AM05 run on monoclinic GeSi5C5Sn (space group P2, monoclinic), neutral C-site vacancy (site 2 of 3), relative to the pure elements, supercell of 24 atoms (remark: doubtful: it includes the strain energy of another functional's geometry) finished: defect formation energy = 1.04 eV
DFT-PBEsol run on rhombohedral Hf2V3Rh (space group R-3m, rhombohedral), neutral antisite vanadium on the Hf sublattice, relative to the pure elements, supercell of 24 atoms finished: defect formation energy = 1.10 eV
PET-OMat-S (machine-learned potential) run on tetragonal SrLaRu2Ge2 (space group P4mm, tetragonal), neutral antisite Ru on the La sublattice, relative to the pure elements, supercell of 24 atoms finished: defect formation energy = 3.72 eV
DFT-HSE06 run on orthorhombic RuNiAl12 (space group Amm2, orthorhombic), neutral Al-site vacancy (next to 9 Al, 1 Ni and 1 Ru), relative to the pure elements, supercell of 28 atoms (remark: doubtful: it includes the strain energy of another functional's geometry) finished: defect formation energy = -0.31 eV
DFT-PBEsol run on triclinic Ti6Cr2C3N5 (space group P1, triclinic), neutral Ti-site vacancy (site 1 of 6), relative to the pure elements, supercell of 32 atoms finished: defect formation energy = 5.62 eV
DFT-HSE06 run on Ti6Ru7Al16 (space group Fm-3m), neutral Ti vacancy, 29-atom cell, from the pure elements (remark: doubtful: it includes the strain energy of another functional's geometry) finished: defect formation energy = 1.26 eV
DFT-HSE06 run on Mg2Sc2Cu (space group I4/mmm), neutral Mg vacancy, 25-atom cell, from the pure elements (remark: doubtful: it includes the strain energy of another functional's geometry) finished: defect formation energy = 1.37 eV
DFT-HSE06 run on tetragonal MgZr2Pt2 (space group P4/mbm, tetragonal), neutral H at an interstitial site, relative to the pure elements, supercell of 30 atoms (remark: doubtful: it includes the strain energy of another functional's geometry) finished: defect formation energy = -0.48 eV
DFT-PBEsol run on trigonal Y9Al3N2 (space group P-3m1, trigonal), neutral antisite Al on the N sublattice, relative to the pure elements, supercell of 28 atoms finished: defect formation energy = 7.53 eV
DFT-PBEsol run on monoclinic HfZr2TiO8 (space group C2/m, monoclinic), neutral O-site vacancy (next to 1 Hf, 1 Ti and 1 Zr), relative to the pure elements, supercell of 36 atoms finished: defect formation energy = 6.28 eV
N12 run on cubic ZrTa2 (space group Fd-3m, cubic), neutral H at an interstitial site, in the tantalum-rich limit, using a cell of 24 atoms (remark: doubtful: it includes the strain energy of another functional's geometry) finished: defect formation energy = -0.89 eV
DFT-r2SCAN run on triclinic Zr5S2 (space group P-1, triclinic), neutral antisite Zr on the S sublattice, in the sulfur-rich limit, using a cell of 28 atoms finished: defect formation energy = 7.24 eV
DFT-r2SCAN run on monoclinic AuCu6Sn5 (space group Pm, monoclinic), neutral Cu-site vacancy (next to 2 Cu and 6 Sn), relative to the pure elements, supercell of 24 atoms finished: defect formation energy = 0.51 eV
DFT-PBEsol run on monoclinic Cd2HgSe3 (space group Cm, monoclinic), neutral Cu at an interstitial site, relative to the pure elements, supercell of 30 atoms (remark: doubtful: it relaxed to a cell whose proportions differ from the given one's by over 8%) finished: defect formation energy = 1.37 eV
optB88-vdW run on orthorhombic LaTa3O9 (space group Pnma, orthorhombic), neutral interstitial La, relative to the pure elements, supercell of 52 atoms (remark: doubtful: it includes the strain energy of another functional's geometry) finished: defect formation energy = -0.22 eV
mBEEF run on hexagonal Sc6ZnBi2 (space group P-62m, hexagonal), neutral H at an interstitial site, relative to the pure elements, supercell of 27 atoms (remark: doubtful: it includes the strain energy of another functional's geometry) finished: defect formation energy = -0.84 eV
TM run on Ga6PAs3Sb2 (space group C222), neutral As-on-Ga antisite (next to 2 As and 2 Sb), 24-atom cell, from the pure elements (remark: doubtful: it includes the strain energy of another functional's geometry) finished: defect formation energy = 1.58 eV
rev-vdW-DF2 run on cubic ScHfIrPd (space group F-43m, cubic), neutral antisite Hf on the Ir sublattice, relative to the pure elements, supercell of 32 atoms (remark: doubtful: it includes the strain energy of another functional's geometry) finished: defect formation energy = 3.25 eV
DFT-PBEsol run on rhombohedral Pb7Se6Te (space group R-3m, rhombohedral), neutral Se-site vacancy (site 2 of 3), relative to the pure elements, supercell of 42 atoms finished: defect formation energy = 2.20 eV
PET-MAD-S 1.6 (machine-learned potential) run on NbMo5 (space group C2/m), neutral Mo-on-Nb antisite, 36-atom cell, Nb-rich finished: defect formation energy = 0.28 eV
DFT-HSE06 run on Sr2Au3Ga6 (space group P31m), neutral Ga interstitial, 33-atom cell, from the pure elements (remark: doubtful: it includes the strain energy of another functional's geometry) finished: defect formation energy = 1.10 eV
DFT-r2SCAN run on tetragonal Co5Se8 (space group I-4m2, tetragonal), neutral O at an interstitial site, in the cobalt-rich limit, using a cell of 26 atoms finished: defect formation energy = 0.26 eV
SevenNet-l3i5 (machine-learned potential) run on tetragonal RhCu4 (space group I4/m, tetragonal), neutral O at an interstitial site, in the rhodium-rich limit, using a cell of 30 atoms finished: defect formation energy = 0.21 eV
PET-MAD-S 1.6 (machine-learned potential) run on orthorhombic ordered In0.625Al0.375As (space group P222, orthorhombic), neutral antisite Al on the In sublattice (site 3 of 4), relative to the pure elements, supercell of 32 atoms finished: defect formation energy = -0.47 eV
DFT-PBEsol run on Ca2Mg5Y (space group I4/mmm), neutral Ca interstitial, 32-atom cell, from the pure elements finished: defect formation energy = 1.51 eV
DFT-PBEsol run on trigonal Rb3KNa2Bi2 (space group P3m1, trigonal), neutral Li at an interstitial site, relative to the pure elements, supercell of 32 atoms finished: defect formation energy = 0.63 eV
DFT-HSE06 run on orthorhombic Mg2Ag5Cu (space group Pbam, orthorhombic), neutral antisite Ag on the Mg sublattice, relative to the pure elements, supercell of 32 atoms (remark: doubtful: it includes the strain energy of another functional's geometry) finished: defect formation energy = 0.53 eV
BLYP run on Sn4Ge2S3Te3 (space group Pm), neutral Sn-on-Te antisite (next to 6 Sn), 24-atom cell, from the pure elements (remark: doubtful: it includes the strain energy of another functional's geometry) finished: defect formation energy = 1.96 eV
BEEF-vdW run on monoclinic Hf3PTe3 (space group P21/m, monoclinic), neutral Hf-site vacancy (12-fold site), relative to the pure elements, supercell of 28 atoms (remark: doubtful: it includes the strain energy of another functional's geometry) finished: defect formation energy = 2.51 eV
N12 run on tetragonal Hf2FeIr2CoGa2 (space group P-4m2, tetragonal), neutral antisite Fe on the Co sublattice, relative to the pure elements, supercell of 32 atoms (remark: doubtful: it includes the strain energy of another functional's geometry) finished: defect formation energy = 0.18 eV
DFT (LDA) run on tetragonal VNbMo2O10 (space group P4mm, tetragonal), neutral O-site vacancy (next to 1 Nb), relative to the pure elements, supercell of 28 atoms (remark: doubtful: it includes the strain energy of another functional's geometry) finished: defect formation energy = 5.50 eV
rev-vdW-DF2 run on tetragonal LaRhGa6 (space group P4/mmm, tetragonal), neutral Rh-site vacancy, relative to the pure elements, supercell of 32 atoms (remark: doubtful: it includes the strain energy of another functional's geometry) finished: defect formation energy = 2.07 eV